Computed values

Zr on the Hf sublattice at the 180° domain boundary on (100) in polar orthorhombic HfO₂ (Pca2_1, No. 29), DW type: tetragonal pattern conserved with no polar-layer offset, charge: 0, defect position in nonpolar parent cell: (0.5, 0, 0.5), DW area per defect: 51 Å² / LDA on r2SCAN+rVV10 geometries (remark: not checked against measurements) / defect energy offset between the two domains, magnitude: 0.001 eV
Y_Hf–V_O pair at the 180° domain wall lying in the (010) plane of the polar o-phase (Pca2₁) of Hf₀.₅Zr₀.₅O₂, tetragonal pattern preserved, polar layers aligned, layered cation ordering along c, charge state +1, defect at (0, 0, 0) and (0.25, -0.25, -0.25) in the nonpolar parent cell, 3-fold coordinated O site, one defect per 53 Å² of wall area / r2SCAN+rVV10 (remark: not checked against measurements; uncorrected for its images' field, which can attract the wall; the defect changes its form as the wall passes) / defect energy offset between the two domains, magnitude: 0.067 eV
H⁺ bound to O at the 180° (100) domain wall in orthorhombic Pca2_1 Hf₀.₅Zr₀.₅O₂, tetragonal pattern preserved, polar layers aligned, layered cation ordering along c, charge state +1, defect at (0.25, 0.75, 0.25) in the nonpolar parent cell, 3-fold coordinated O site, one defect per 51 Å² of wall area / PBEsol on r2SCAN+rVV10 geometries (remark: not checked against measurements; uncorrected for its images' field, which can attract the wall) / defect energy offset between the two domains, magnitude: 0.016 eV
Si on the Hf sublattice at the 180° domain boundary on (100) in polar orthorhombic HfO₂ (Pca2_1, No. 29), DW type: tetragonal pattern conserved with no polar-layer offset, charge: 0, defect position in nonpolar parent cell: (0.5, 0, 0.5), DW area per defect: 51 Å² / r2SCAN+rVV10 (remark: not checked against measurements) / defect energy offset between the two domains, magnitude: 0.000 eV
Sc on the Hf sublattice at the 180° domain boundary on (100) in polar orthorhombic HfO₂ (Pca2_1, No. 29), DW type: tetragonal pattern conserved with no polar-layer offset, charge: -1, defect position in nonpolar parent cell: (0, 0, 0), DW area per defect: 51 Å² / r2SCAN+rVV10 (remark: not checked against measurements; uncorrected for its images' field, which can attract the wall) / defect energy offset between the two domains, magnitude: 0.002 eV
Si in place of Zr at the 180° domain wall on (100) in polar orthorhombic (Pca21) ZrO2, with the tetragonal pattern kept and the polar layers in register, charge 0, defect at (0, 0, 0) of the non-polar parent's cell, one defect per 51 Å² of wall / r2SCAN+rVV10 (remark: not checked against measurements; the defect partly reverses its neighbours; the two domains differ here, though by symmetry they shouldn't) / defect energy offset between the two domains, magnitude: 0.460 eV
vacant O site at the 180° domain wall lying in the (100) plane of the polar o-phase (Pca2₁) of ZrO₂, same tetragonal distortion in both domains, no polar-layer offset, q = +2, defect at nonpolar parent coordinates (0.25, 0.75, 0.25), 3-coordinate O site, 51 Å² of DW per defect / PBEsol on r2SCAN+rVV10 geometries (remark: not checked against measurements; the defect changes its form as the wall passes; uncorrected for its images' field, which can attract the wall) / defect energy offset between the two domains, magnitude: 0.008 eV
Al_Hf point defect in Pca21-HfO₂, located at the 90° domain wall (head-to-tail configuration, wall plane (011)), twin operation (a,c,b) swapping the b and c axes, q = -1, defect position (0.5, 0.5, 0) in the non-polar parent cell, wall area per defect 74 Å² / PBEsol on r2SCAN+rVV10 geometries (remark: not checked against measurements; the two domains differ here, though by symmetry they shouldn't; the periodic cell distorts the wall's potential step; uncorrected for its images' field, which can attract the wall) / defect energy offset between the two domains, magnitude: 0.030 eV
Y_Hf point defect in Pca21-HfO₂, located at the 90° domain wall (head-to-tail configuration, wall plane (011)), twin operation (a,c,b) swapping the b and c axes, q = -1, defect position (0.5, 0.5, 0) in the non-polar parent cell, wall area per defect 74 Å² / r2SCAN on r2SCAN+rVV10 geometries (remark: not checked against measurements; the periodic cell distorts the wall's potential step; uncorrected for its images' field, which can attract the wall) / defect energy offset between the two domains, magnitude: 0.025 eV
Mn_Ti–V_O defect dipole at a (100) 180° ferroelectric domain wall in tetragonal PbTiO₃, with a and b clamped to SrTiO3, charge 0, defect at (0.5, 0.5, 0.5) and (0.5, 0.5, 0) of the non-polar parent's cell, one defect per 65 Å² of wall / r2SCAN+rVV10 (remark: not checked against measurements; the defect partly reverses its neighbours) / defect energy offset between the two domains, magnitude: 0.280 eV
Ti on the Hf sublattice at the 180° domain boundary on (100) in polar orthorhombic Hf₀.₅Zr₀.₅O₂ (Pca2_1, No. 29), with the tetragonal pattern reversed and the polar layers in register, cations ordered in planes that alternate along c, charge 0, defect at (0, 0, 0) of the non-polar parent's cell, one defect per 51 Å² of wall / PBEsol on r2SCAN+rVV10 geometries (remark: not checked against measurements) / defect energy offset between the two domains, magnitude: 0.002 eV
N_O point defect in Pca21-HfO₂, located at the 90° domain wall (head-to-tail configuration, wall plane (011)), a twin that exchanges b and c, by the operation (a,c,b), charge -1, defect at (0.25, 0.75, 0.75) of the non-polar parent's cell, 3-fold O site, one defect per 74 Å² of wall / r2SCAN on r2SCAN+rVV10 geometries (remark: not checked against measurements; the periodic cell distorts the wall's potential step; uncorrected for its images' field, which can attract the wall) / defect energy offset between the two domains, magnitude: 0.000 eV
vacant O site at the 180° domain wall lying in the (100) plane of the polar o-phase (Pca2₁) of HfO₂, with the tetragonal pattern reversed and the polar layers in register, charge +2, defect at (0.25, 0.75, 0.25) of the non-polar parent's cell, 3-fold O site, one defect per 51 Å² of wall / r2SCAN on r2SCAN+rVV10 geometries (remark: not checked against measurements; uncorrected for its images' field, which can attract the wall) / defect energy offset between the two domains, magnitude: 0.001 eV
La on the Hf sublattice at the 180° domain boundary on (100) in polar orthorhombic HfO₂ (Pca2_1, No. 29), DW type: tetragonal pattern conserved with no polar-layer offset, charge: -1, defect position in nonpolar parent cell: (0.5, 0, 0.5), DW area per defect: 51 Å² / HSE06 on r2SCAN+rVV10 geometries (remark: not checked against measurements; uncorrected for its images' field, which can attract the wall) / defect energy offset between the two domains, magnitude: 0.003 eV
Al_Zr–V_O pair at the 180° domain wall lying in the (010) plane of the polar o-phase (Pca2₁) of ZrO₂, DW with no tetragonal-mode reversal or polar-layer shift, charge state +1, complex at (0, 0, 0) and (-0.25, -0.25, 0.25) of the nonpolar parent, 3-coordinate O site, 54 Å² of DW per complex / r2SCAN+rVV10 (remark: not checked against measurements; uncorrected for its images' field, which can attract the wall) / defect energy offset between the two domains, magnitude: 0.166 eV
Ce_Hf point defect in Pca21-HfO₂, located at the 90° domain wall (head-to-tail configuration, wall plane (011)), twin operation (a,c,b) swapping the b and c axes, q = 0, defect position (0, 0, 0) in the non-polar parent cell, wall area per defect 74 Å² / HSE06 on r2SCAN+rVV10 geometries (remark: not checked against measurements) / defect energy offset between the two domains, magnitude: 0.000 eV
Ta on the Hf sublattice at the 180° domain boundary on (100) in polar orthorhombic HfO₂ (Pca2_1, No. 29), DW type: tetragonal pattern conserved with no polar-layer offset, charge: +1, defect position in nonpolar parent cell: (0, 0, 0), DW area per defect: 51 Å² / HSE06 on r2SCAN+rVV10 geometries (remark: not checked against measurements; uncorrected for its images' field, which can attract the wall) / defect energy offset between the two domains, magnitude: 0.005 eV
La_Hf–V_O pair at the 180° domain wall lying in the (110) plane of the polar o-phase (Pca2₁) of Hf₀.₅Zr₀.₅O₂, tetragonal pattern flipped across the wall, polar layers lined up, alternating cation planes stacked along c, complex in the +1 charge state occupying (0, 0, 0) and (0.25, -0.25, 0.25) of the nonpolar parent structure, 3-coordinated oxygen site, one complex every 74 Å² of wall / r2SCAN+rVV10 (remark: not checked against measurements; the defect changes its form as the wall passes; uncorrected for its images' field, which can attract the wall) / defect energy offset between the two domains, magnitude: 0.000 eV
H⁺ bound to O at the 180° (100) domain wall in orthorhombic Pca2_1 HfO₂, same tetragonal distortion in both domains, no polar-layer offset, q = +1, defect at nonpolar parent coordinates (0.25, 0.75, 0.25), 3-coordinate O site, 51 Å² of DW per defect / r2SCAN on r2SCAN+rVV10 geometries (remark: not checked against measurements; uncorrected for its images' field, which can attract the wall) / defect energy offset between the two domains, magnitude: 0.006 eV
Al in place of Hf paired with a vacancy of O at the 180° domain wall on (010) in polar orthorhombic (Pca21) Hf0.5Zr0.5O2, with the tetragonal pattern kept and the polar layers in register, cations ordered in planes that alternate along c, charge +1, defect at (0, 0, 0) and (0.25, -0.25, 0.25) of the non-polar parent's cell, 3-fold O site, one defect per 53 Å² of wall / r2SCAN on r2SCAN+rVV10 geometries (remark: not checked against measurements; the defect partly reverses its neighbours; uncorrected for its images' field, which can attract the wall) / defect energy offset between the two domains, magnitude: 0.610 eV
Y_Zr–V_O pair at the 180° domain wall lying in the (010) plane of the polar o-phase (Pca2₁) of ZrO₂, DW with no tetragonal-mode reversal or polar-layer shift, charge state +1, complex at (0, 0, 0) and (0.25, -0.25, -0.25) of the nonpolar parent, 3-coordinate O site, 54 Å² of DW per complex / r2SCAN+rVV10 (remark: not checked against measurements; uncorrected for its images' field, which can attract the wall; the defect changes its form as the wall passes) / defect energy offset between the two domains, magnitude: 0.032 eV